DFT results

B2GP-PLYP-D3(BJ)//ωB97X-D3(BJ) run on gas-phase dissociative ionization e⁻ + BMe3(NMe3) → BMe3 + NMe3⁺ + 2 e⁻ (remark: not checked against measurements) finished: 0 K thermochemical threshold energy = 8.34 eV
ωB97M-V//ωB97X-D3(BJ) run on gas-phase dissociative ionization e⁻ + AlH2(OEt) → AlH(OEt) + H⁺ + 2 e⁻ (remark: not checked against measurements) finished: 0 K thermochemical threshold energy = 17.10 eV
B2GP-PLYP-D3(BJ)//ωB97X-D3(BJ) run on dissociative attachment process e + GaHF → F + GaH⁻ in the gas phase (remark: not checked against measurements) finished: 0 K thermochemical threshold energy = 3.99 eV
ωB97M-V//ωB97X-D3(BJ) run on gas-phase dissociative electron attachment e⁻ + FeCpCl(CO) → FeCl(CO) + Cp⁻ (remark: not checked against measurements; a ground state's spin is unsure) finished: 0 K thermochemical threshold energy = 0.80 eV
PBE0-D3(BJ)//ωB97X-D3(BJ) run on gas-phase ion-pair formation e⁻ + Ta(vinyl)Cl4 → Ta(vinyl)Cl3⁺ + Cl⁻ + e⁻ (remark: not checked against measurements) finished: 0 K thermochemical threshold energy = 7.00 eV
B2GP-PLYP-D3(BJ)//ωB97X-D3(BJ) run on gas-phase dissociative electron attachment e⁻ + SnMeI → SnMe + I⁻ (remark: not checked against measurements) finished: 0 K thermochemical threshold energy = -0.04 eV
ωB97M-V//ωB97X-D3(BJ) run on gas-phase ion-pair formation e⁻ + Me2SO → CH3S(O)CH2⁺ (rearranged) + H⁻ + e⁻, parent molecule: dimethyl sulfoxide (remark: not checked against measurements) finished: 0 K thermochemical threshold energy = 10.73 eV
r2SCAN-D4//ωB97X-D3(BJ) run on the gas-phase dissociative ionization e⁻ + Al(EtCp)Me2 → Al(EtCp)Me + CH3⁺ + 2 e⁻ (remark: not checked against measurements) finished: 0 K thermochemical threshold energy = 13.17 eV